Simulation summary

Formula & System & Functional & Remark & Result \\
\hline
phosphosilicate glass with one P to eight Si (modelled as Si32P4O74) & reaction Si-O + HBr → Si-Br + H-O of one molecule with one Si-O bond, at one 1.63 Å bond picked for a low product, with the attacked Si bonded to 4 O, and the leaving O to 2 Si at an angle of 137° to the bond, at the transition state & r²SCAN+rVV10 & the glass is a bond-switching model & distance from the attacked Si to the leaving O 1.79 Å; distance from the attacked Si to the molecule's Br 2.69 Å; distance from the molecule's Br to the transferred H 2.27 Å; distance from the leaving O to the transferred H 1.02 Å \\
zircon (ZrSiO$_{4}$) & Zr vacancy, charge +1, spin 1/2, about C1 symmetry, nucleus: O with 1 Si at 1.70 Å and 1 Zr at 2.38 Å, with the most spin & r²SCAN on HSE06 geometries & the state is in doubt; in a test radical the isotropic part was over 25% off the all-electron value & isotropic ¹⁷O hyperfine coupling a -88.9 MHz; axial ¹⁷O hyperfine coupling b (A∥ = a + 2b) -121 MHz \\
the C11b MoSi2(110) / 7.1 H atoms per nm² / C11b MoSi2(110) junction & listed from the bottom up, close-packed rows parallel & r²SCAN & this method missed its lab check; an idealized interface; a lower structure may exist & work of separation (at the weakest cut) 3.32 J/m² \\
reaction Rh(EtCp)(chd)(g) + 26 HCOOH(g) → Rh(s) + 39 CO(g) + 43/2 H2(g) + 13 H2O(g) & chd: 1,3-cyclohexadiene & RPBE//rev-vdW-DF2 & this method missed its lab check, putting depositions too far uphill & electronic reaction energy 35.03 eV; reaction free energy with each gas at 1 bar (200 °C) -3.14 eV; reaction free energy with each gas at 1 bar (300 °C) -9.72 eV; reaction free energy with each gas at 1 bar (400 °C) -16.31 eV \\